First-principles data

the gas-phase dissociation SnMe2(OH) → SnMe2 + OH | r2SCAN-D4//ωB97X-D3(BJ) (remark: not checked against measurements) | energy required to break the bond at T = 0 K 2.93 eV
Cl/Ru$_2$Al$_3$(110), Os$_2$Al$_3$-type substrate, one adsorbed Cl atom per cell, lateral cell area of 155 Å² | DFT (r2SCAN) | d(Al–Cl), mean over bonds between added atoms and substrate 2.42 Å | d(Ru–Cl), mean over bonds between added atoms and substrate 2.51 Å
NH3 adsorbed on Al/Rh-terminated RhAl(110) | optB88-vdW//rev-vdW-DF2 (remark: the same calculation in rev-vdW-DF2 missed its lab check) | surface binding energy of the adsorbate, E$_b$ (negative if bound) -0.85 eV
a-SiBCN containing 8 at.% H (Si$_{28}$B$_{24}$N$_{54}$C$_8$H$_{10}$ cell), one H2O molecule, most stable site in a single supercell, center 1.93 Å from the nearest unperturbed host atom, shortest guest–host distance d(H–N) = 1.58 Å | r2SCAN on r2SCAN+rVV10 geometries (remark: not checked against measurements; the glass is a bond-switching model; for the intact gas, which may also react with the glass) | insertion energy (from the gas phase, negative when bound) -1.01 eV